Within PBEsol, monoclinic ordered TiNiGe$_{0.25}$Si$_{0.75}$ [Pm, #6] (remark: doubtful: the average over energy may be far from the value at the Fermi level itself, and can even change the other way) is found to have a density of states within about 0.4 eV of the Fermi energy of 0.536 states/eV per atom.

Within MACE-MPA-0 (machine-learned potential), V$_\text{O}^{0}$ (site 2 of 4) in orthorhombic ordered Ge$_{0.25}$Si$_{0.75}$O$_{2}$ [Pmmm, #47] (36-atom cell, from the pure elements) is found to have a formation energy E$_{f}$ of 6.69 eV.

The (11-20) facet of rhombohedral ordered In$_{0.5}$Al$_{0.5}$P$_{0.5}$As$_{0.5}$ [R3m, #160] (6.1 Å film) was studied in HSE06, where its computed minimum vertical band gap equals 1.060 eV.

Within PBE, monoclinic ordered MoS$_{1.25}$Te$_{0.5}$Se$_{0.25}$ [Pm, #6] is found to have a computed E$_{gap}$ of 0.31 eV.

Within HSE06@PBE, trigonal ordered W$_{0.75}$Mo$_{0.25}$S$_{0.25}$Se$_{1.75}$ [P3m1, #156] is found to have a computed largest spacing between adjacent energy levels near the Fermi level of 1.308 eV and a computed HOMO-LUMO gap of 1.308 eV.

Within LDA, Si substituting for Al in Mo2CuNiAl8 [P4/mmm] (1 in 16) is found to have a density of states within about 0.4 eV of the Fermi energy of 0.193 states/eV per atom.

Within LDA, a two-dimensional structure of monoclinic SnPtSSe$_{3}$ [Pm, #6] (4 layers) (remark: doubtful) is found to have an ionization potential of 5.06 eV.

Within rev-vdW-DF2, a two-dimensional structure of rhombohedral GeSb$_{2}$Se$_{2}$Te$_{2}$ [R3m, #160] (2 layers) (remark: doubtful) is found to have a conduction band minimum below the vacuum level of 5.73 eV.

Within BLYP, a neutral H interstitial in Hf2TiC3 [I4/mmm] (30-atom cell, from the pure elements) (remark: doubtful: it includes the strain energy of another functional's geometry) is found to have a formation energy E$_{f}$ of 1.04 eV.

Within PBE+D3(BJ), orthorhombic MgSn$_{2}$O$_{3}$ [Cmme, #67] is found to have a density of states within about 0.4 eV of the Fermi energy of 0.054 states/eV per atom.

Within vdW-DF-C09, a two-dimensional structure of rhombohedral bismuth(III) telluride [R-3m, #166] (1 layer) is found to have a cleavage energy E$_{cl}$ of 0.45 J/m^2.

The (001) facet of orthorhombic W$_{2}$Re [Fmmm, #69] (13.3 Å film) was studied in EAM (force field), where its surface formation energy equals 2.50 J/m^2.

trigonal ordered MoS$_{1.25}$Se$_{0.75}$ [P3m1, #156] was studied in PBE+D3(BJ), where its unit-cell parameter a equals 3.195 Å and its unit-cell parameter c equals 24.63 Å.

Si$_\text{i}^{0}$ in monoclinic ordered Ge$_{0.8}$Si$_{0.2}$ [C2/m, #12] (30-atom cell) was studied in PBEsol, where its computed HOMO-LUMO gap equals 0.000 eV.

Within PBE, the (0001) surface of hexagonal WSi2 [P6222] (6.6 Å film) (remark: doubtful: it includes the strain energy of another functional's geometry) is found to have a surface formation energy of 2.01 J/m^2.

The (11-20) surface of In5NAs4 [R3m] (4.2 Å film) was studied in r2SCAN (remark: doubtful: it includes the strain energy of another functional's geometry), where its surface formation energy equals 0.36 J/m^2.

Within PBEsol, orthorhombic In$_{6}$P$_{5}$As [C222, #21] is found to have a unit-cell parameter a of 5.904 Å, a lattice constant b of 17.70 Å and a unit-cell parameter c of 5.904 Å.

trigonal PtSeTe [P3m1, #156] was studied in PBE+D3(BJ), where its unit-cell parameter a equals 3.923 Å, its unit-cell parameter c equals 4.900 Å, its crystal density equals 10.21 g/cm^3, its mean distance to the closest neighbouring atom equals 2.610 Å and its average distance from Te to its 3 nearest neighbors equals 2.656 Å.

Al$_\text{Co}^{0}$ (site 2 of 3) in cubic Co$_{7}$Al$_{9}$ [Pm-3m, #221] (32-atom cell) was studied in PBEsol, where its density of states within about 0.4 eV of the Fermi energy equals 0.503 states/eV per atom, its spin polarisation near the Fermi level equals 7.09 %, its total spin magnetic moment of the cell equals 3.175 μB and its largest atomic spin magnetic moment equals 0.410 μB.

Within PBEsol, the (100) facet of gamma′-Cu$_{3}$Al (6.3 Å film) is found to have a surface formation energy of 1.55 J/m^2.

Within PBE+D3(BJ), V$_\text{O}^{0}$ in zinc-blende magnesia (32-atom cell, O-rich) (remark: doubtful: it includes the strain energy of another functional's geometry) is found to have a formation energy E$_{f}$ of 6.27 eV.

Within r2SCAN+rVV10, the (111) facet of antifluorite dimagnesium stannide (3.9 Å film) is found to have an ionization potential of 3.77 eV.

Within WC, Pb substituting for Al (next to 6 Al, 4 Cu and 4 Ru) in RuCu2Al3 [Pmma] (1 in 12) is found to have a density of states within about 0.4 eV of the Fermi energy of 0.345 states/eV per atom.

orthorhombic cadmium selenate [Pmn2$_{1}$, #31] was studied in LDA, where its volume per atom equals 13.0 Å^3/atom.

The (10-10) facet of stage-1 LiC$_{6}$ (3.7 Å film) was studied in PBE, where its density of states within about 0.2 eV of the Fermi energy equals 0.184 states/eV per atom.

The (001) facet of monoclinic scandium orthotantalate [C2/m, #12] (13.0 Å film) was studied in PBE, where its ionization potential equals 6.68 eV.

V$_\text{N}^{0}$ in layered hexagonal aluminium nitride (32-atom cell, N-rich) was studied in PBE, where its formation energy E$_{f}$ equals 5.19 eV.

The (11-20) facet of trigonal Ga$_{2}$AlP$_{3}$ [P3m1, #156] (7.7 Å film) was studied in PBE (remark: doubtful: it includes the strain energy of another functional's geometry), where its surface formation energy equals 0.82 J/m^2.

A sheet of 2H-SnS2 [P-3m1] (2 layers) was studied in HSE06@PBE, where its conduction band minimum below the vacuum level equals 5.00 eV. Measurements on SnS2 (P-3m1) find an electron affinity of 4.16 eV (single crystal, 300 K, slight surface contamination, possible band bending, XPS and IPES).

monoclinic NiCu$_{2}$Au [P2/m, #10] was studied in PBEsol, where its density of states within about 0.4 eV of the Fermi energy equals 0.606 states/eV per atom.

Within LDA, the (010) surface of GeSi5 [Imm2] (11.7 Å film, hydrogen-capped) (remark: doubtful: it includes the strain energy of another functional's geometry) is found to have an E$_{surf}$ with the bulk solid and H$_{2}$ molecules as reference states of 0.046 J/m^2.

tetragonal ordered Ba$_{0.5}$Sr$_{0.5}$Hf$_{0.25}$Zr$_{0.75}$O$_{3}$ [P4mm, #99] was studied in PBEsol, where its crystal density equals 6.343 g/cm^3, its mean distance to the closest neighbouring atom equals 2.235 Å, its unit-cell parameter a equals 5.873 Å, its unit-cell parameter c equals 8.305 Å, its average distance from Hf to its 6 nearest neighbors equals 2.065 Å and its average distance from Zr to its 6 nearest neighbors equals 2.080 Å.